Simulation summary

A phosphorus interstitial in Mg<sub>3</sub>P<sub>2</sub> (Ia-3) was studied in HSE (remark: further charges may be stable), where its (3+/0) thermodynamic transition level above the valence band edge equals 0.75 eV, its (3+/0) thermodynamic transition level below the conduction band edge equals 1.50 eV, its acceptor ionization energy (0/-) equals 1.46 eV and its (0/-) thermodynamic transition level below the conduction band edge equals 0.78 eV. The (0001) surface plane of BaMg<sub>2</sub>P<sub>2</sub> (P-3m1) (top layer half a layer of Ba, then P) was studied in r²SCAN+rVV10 (remark: The ionisation energy lies outside the usual range, so it may be wrong), where its unoccupied surface-state position below the conduction band edge equals 0.74 eV and its half the trace of the surface stress tensor (tensile positive) equals 0.1 N/m. A configurationally random alloy of ZnSi(As<sub>0.25</sub>P<sub>0.75</sub>)<sub>2</sub> (I-42d) was studied in r²SCAN, where its mixing energy per atom (ΔE<sub>mix</sub>) equals 5.1 meV/atom, its ΔH<sub>mix</sub>/[x(1 − x)] equals 0.055 eV per shared site, its crystallographic density D<sub>x</sub> equals 3.77 g/cm^3 and its relative volume deviation from Vegard's law equals -0.1 %. Within r²SCAN with HSE06 band edges, a manganese-for-scandium substitution in Sc<sub>2</sub>(CN<sub>2</sub>)<sub>3</sub> (R-3c) is found to have a (+/0) thermodynamic transition level above the valence band edge of 1.53 eV, a donor ionization energy (+/0) of 3.14 eV, an acceptor ionization energy (0/-) of 2.08 eV and a (0/-) thermodynamic transition level below the conduction band edge of 2.59 eV.